First-principles data

Within HISS, Lu substituting for Hf in ferroelectric orthorhombic HfO2 (net spin 2 μB at charge +1 and 1 μB at charge 0) (remark: the same atoms are lower as another defect; such values missed their lab check) is found to have a vertical emission energy if radiative (electron capture at charge +1) of 4.67 eV and a vertical photoionization energy (hole release from charge +1) of 2.30 eV.